Compound, Symmetry, Theory, Average interband ε₂ between 800 and 2500 nm
tetragonal Mg2Ir4In2B, "I4/mmm, #139", DFT (r2SCAN), 15
tetragonal La2CoCu, "P4/mmm, #123", DFT (r2SCAN), 25
monoclinic ScZrC, "C2/m, #12", DFT (r2SCAN), 20
tetragonal Ag2Au4Sb, "I4/mmm, #139", DFT (r2SCAN), 46
hexagonal Ba2Zn2GeSi, "P-6m2, #187", DFT (r2SCAN), 12
tetragonal ScSbSe, "P4/nmm, #129", DFT (r2SCAN), 8.0
Ba3Au2Sn2, C2/m, DFT (r2SCAN), 15
hexagonal YNi2In3, "P6/mmm, #191", DFT (r2SCAN), 17
tetragonal Pt8Si, "I4/mmm, #139", DFT (r2SCAN), 53
orthorhombic YZr2Ru, "Immm, #71", DFT (r2SCAN), 36
Cu3GeSe3S, Cm, DFT (r2SCAN), 5.8
tetragonal Pd5Pt4In4, "I4/m, #87", DFT (r2SCAN), 38
Ta3PdAg, I4mm, DFT (r2SCAN), 38
orthorhombic Cu2HfSi, "Cmcm, #63", DFT (r2SCAN), 25
hexagonal CaGaGe, "P6_3/mmc, #194", DFT (r2SCAN), 11
EuMo2Ge2N, P4/mmm, DFT (r2SCAN), 27
orthorhombic TiAsTe, "Immm, #71", DFT (r2SCAN), 30
monoclinic Pt7Sn3, "C2/m, #12", DFT (r2SCAN), 35
Sc2Ir5B4, Fmmm, DFT (r2SCAN), 19
La2MgIr3P4, P-4m2, DFT (r2SCAN), 22
monoclinic Ta2RhTe6, "C2/m, #12", r²SCAN+rVV10, 24
Zr12Zn3In, P4/mmm, DFT (r2SCAN), 51
tetragonal Zr2AgGe2, "P4/mbm, #127", DFT (r2SCAN), 26
TiNbIn, C2/m, DFT (r2SCAN), 39
monoclinic Pd5Ga, "C2/m, #12", DFT (r2SCAN), 43
Eu3Rh4Al12, P63/mmc, DFT (r2SCAN), 31
cubic PtCuZnGa, "F-43m, #216", DFT (r2SCAN), 13
orthorhombic HfZr2IrAu2In3, "Amm2, #38", DFT (r2SCAN), 30
monoclinic Cu3Ag, "P2_1/m, #11", DFT (r2SCAN), 6.9
Hf2PdSi2, P4/mbm, DFT (r2SCAN), 29
trigonal Ta3MnGa2C2, "P3m1, #156", DFT (r2SCAN), 32
monoclinic Sc5HfP6, "C2/m, #12", DFT (r2SCAN), 6.3